Calculated properties

Compound, System, Theory, Remark, Result
amorphous SiO2 surface with an OH density of 4.1 nm⁻², "reaction O-H* + SiH3(nBu) → O-SiH2(nBu)* + H2 (SiH3(nBu) = butylsilane), 1.45 nm² supercell, gas pressure 10 Pa", transition-state theory on rev-vdW-DF2//r2SCAN+rVV10, not checked against measurements; one patch of a glass that a learned potential made; the slab has a lower form, decadic logarithm of the rate constant for release of the gaseous product from the surface in s⁻¹ at 250 °C 12.4
a-Si3N4 with 4.3 NH2/nm² and 4.3 NH/nm², "reaction N-H* + SiH2(NEt2)2 → N-SiH2(NEt2)* + HNEt2 (SiH2(NEt2)2 = bis(diethylamino)silane), 2.33 nm² supercell, gas pressure 10 Pa", transition-state theory on optB88-vdW//r2SCAN+rVV10, not checked against measurements; its edge-sharing tetrahedra may be unusually reactive; one patch of a glass that a learned potential made; the slab has a lower form, decadic logarithm of the rate constant for release of the gaseous product from the surface in s⁻¹ at 250 °C 12.9
"amorphous Al2O3 with 7.2 OH per nm², carrying the product of MoF6 → MoF5* + F* (with one of the surface's O pulled off it and onto the Mo in the product's settled form, so that the unit has no bond to the surface)", "reaction MoOF5* + H2 → MoHOF4* + HF, 1.11 nm² supercell, gas pressure 10 Pa", transition-state theory on r2SCAN+rVV10, not checked against measurements; one patch of a glass that a learned potential made; the precursor's own reaction is doubtful; the slab has a lower form, decadic logarithm of the rate constant for release of the gaseous product from the surface in s⁻¹ at 250 °C 11.2; log10 of the reaction probability at 250 °C -17.9
"Si(100)-(2×1), with one Cl on each dimer atom", "reaction Cl* + SiH3Cl → H* + SiH2Cl2, 1.18 nm² cell, gas at 10 Pa", transition-state theory on HSE06-D3(BJ)//r2SCAN+rVV10, not checked against measurements, decadic logarithm of the rate constant for release of the gaseous product from the surface in s⁻¹ at 250 °C 13.0
4H-SiC(0001) with 1 ML of H (one atop each surface Si), "reaction Si-H* + BuSH → Si-SBu* + H2 (BuSH = butanethiol), 0.98 nm² supercell, gas pressure 10 Pa", transition-state theory on ωB97M-V//r2SCAN+rVV10, not checked against measurements; on the hexagonally stacked one of this polytype's two terraces, decadic logarithm of the rate constant for release of the gaseous product from the surface in s⁻¹ at 250 °C 11.7
bare Ru(0001) slab, "reaction [C5H6O2]H* + Hf(OtBu)4 → [C5H6O2]Hf(OtBu)3* + tBuOH (Hf(OtBu)4 = tetrakis(tert-butoxo)hafnium) at a full inhibitor layer of acetylacetone (enol) (bound by Hacac → C5H7O2* + ½ H2; 2.5 per nm²), 1.57 nm² supercell, gas pressure 10 Pa", transition-state theory on r2SCAN+rVV10, not checked against measurements; with estimated vibrations, decadic logarithm of the rate constant for release of the gaseous product from the surface in s⁻¹ at 250 °C 4.0; log10 of the reaction probability at 250 °C -10.9
bare W(110), "reaction C4H12NSi* + H2O → C4H13NOSi + H* at a full inhibitor layer of bis(dimethylamino)dimethylsilane (bound by SiMe2(NMe2)2 → SiC4H12N* + C2H6N*; 1.3 per nm²), 1.48 nm² cell, gas at 10 Pa", transition-state theory on r2SCAN+rVV10, this method missed its lab check on layers' densities and losses, decadic logarithm of the rate constant for release of the gaseous product from the surface in s⁻¹ at 250 °C 6.0; log10 of the reaction probability at 250 °C -2.2
H-passivated Ge(100)-2×1 with each dimer atom bonded to one H, "reaction Ge-H* + SiH3Me → Ge-SiH2Me* + H2 (SiH3Me = methylsilane), 1.28 nm² supercell, gas pressure 10 Pa", transition-state theory on rev-vdW-DF2//r2SCAN+rVV10, not checked against measurements; other bonds change too, decadic logarithm of the rate constant for release of the gaseous product from the surface in s⁻¹ at 250 °C 12.8